Computed values

PBEsol predicts that Sn randomly substituted for Al in Al2Cu (No. 140) (11.9 per 100 lattice sites, or 18% of the Al sites) has a typical distance from Sn to the nearest Sn of 3.19 Å, a typical distance from Sn to the nearest Cu of 2.65 Å, a typical distance from Sn to the nearest Al of 2.81 Å, a typical distance from Cu to the nearest Cu of 2.46 Å, a typical distance from Cu to the nearest Al of 2.53 Å and a typical distance from Al to the nearest Al of 2.75 Å.